Simulation summary

Formula & Symmetry & Method & Zero point swelling [% of volume] & Volume at 300 K [Å³/atom] & Density at 300 K [g/cm³] & Static bulk modulus [GPa] & Bulk modulus at 0 K [GPa] & Bulk modulus at 300 K [GPa] & experimental value \\
\hline
TaRu7 & P-6m2 & DFT-r2SCAN & 0.27 & 14.10 & 13.08 & 312 & 308 & 303 & - \\
phi-Mn3Al10 & - & DFT-r2SCAN & 0.80 & 15.03 & 3.69 & 101 & 98 & 95 & density 3.708 g/cm³ (X-ray) \\